DFT results

An O atom (bonded to 1 In, 1 Ga and 1 Zn; to 1 Ga and 2 Zn without the defect; 2.88 Å from the defect) at interstitial H (charge -1; as H on metal; nearest metals Zn at 1.6 Å, In at 1.8 Å, Zn at 3.0 Å, Ga at 3.2 Å and In at 3.3 Å) in amorphous InGaZnO4 quenched at 270 K/ps was studied in DFT-r2SCAN (remark: such values missed their lab check; a learned potential made the glass; usually not the lowest form at this charge; includes a lasting rearrangement of the glass; the sign means little, as η is near 1), where its nuclear quadrupole coupling constant C_Q of ¹⁷O equals 4.04 MHz and its electric field gradient asymmetry parameter equals 0.98.